Calculated properties

We ran one-shot HSE06 on r2SCAN+rVV10 orbitals and geometries on an unsupported 8-cation-layer ZrO$_{2}$ (110) slab cleaved from the monoclinic P21/c phase (1 H$_{2}$O(ads) per side per cell, cell area 39 Å²) (remark: not checked against measurements; sensitive to the arrangement of H; the k-mesh can miss a band edge) and found that its electron affinity from the bulk CBM, averaged over both surfaces is 2.29 eV.